Calculated properties

Task: estimate the r²SCAN result for rhombohedral B4 Bi1 P1 Sb2 [No. 160].
Answer: hole mass (harmonic mean over directions) 0.196 m_e

Q: What does LDA give for tetragonal Al3 As2 Cu1 Se2 [No. 115]?
A: The hole mass (harmonic mean over directions) is 0.335 m_e.

Q: What does GGA-PBEsol give for tetragonal Hg1 La1 O1 P1 [No. 129] (remark: doubtful: the gap is so narrow that the bands may be inverted)?
A: The hole mass (harmonic mean over directions) is 0.290 m_e.

Task: estimate the r²SCAN result for monoclinic As1 I5 Pb4 [No. 12].
Answer: hole mass (harmonic mean over directions) 0.255 m_e